Task: estimate the r2SCAN+rVV10 result for As3 C1 Te4 Y8 in R-3m.
Answer: CIELAB lightness L* 63, a* (CIELAB colour) -2, CIE b* 0.00 and C* 2